Calculated properties

| Compound | Case | Theory | Remark | Core-level C 1s binding-energy shift (relative to C bonded to H, O and 2 C in gaseous iPrOH) [eV] |
|---|---|---|---|---|
| α-cristobalite SiO2(101) with 4.9 Q³ silanols/nm² | C atom (in a molecule with no bond to the surface; bonded to H, O and 2 C) of intact adsorbed iPrOH, coverage 0.61 per nm² | HSE06 ΔSCF on r2SCAN+rVV10 geometries | not checked against measurements | 0.27 |